First-principles data

r2SCAN's bands fitted to HSE06's (with spin-orbit coupling) gives CdI2-type SiS2 a SOC-included HSE06 gap of the input bands of 2.21 eV.
r2SCAN's bands fitted to HSE06's (with spin-orbit coupling) gives BaP4Te2 (space group Pnma) a SOC-included HSE06 gap of the input bands of 1.64 eV.
r2SCAN's bands fitted to HSE06's (with spin-orbit coupling) predicts that Cs2Sn2O3 (space group Pnma) has a SOC-included HSE06 gap of the input bands of 3.40 eV.
r2SCAN's bands fitted to HSE06's (with spin-orbit coupling) predicts that BiS2 (space group C2/m) has a SOC-included HSE06 gap of the input bands of 1.23 eV.
r2SCAN's bands fitted to HSE06's (with spin-orbit coupling) gives CdBe2Se3 (space group Cmc21) (temperature: 600, bands: hse06, carriers: holes, doping: 19) a SOC-included HSE06 gap of the input bands of 3.30 eV.
r2SCAN's bands fitted to HSE06's (with spin-orbit coupling) predicts that HfSnO4 (space group P2/c) (temperature: 600, bands: hse06, carriers: electrons, doping: 19) has a SOC-included HSE06 gap of the input bands of 5.26 eV.
r2SCAN's bands fitted to HSE06's (with spin-orbit coupling) gives La6UO12 (space group R-3) a SOC-included HSE06 gap of the input bands of 3.61 eV.
r2SCAN's bands fitted to HSE06's (with spin-orbit coupling) predicts that defect chalcopyrite CdGa2S4 (space group I-4) has a SOC-included HSE06 gap of the input bands of 3.24 eV.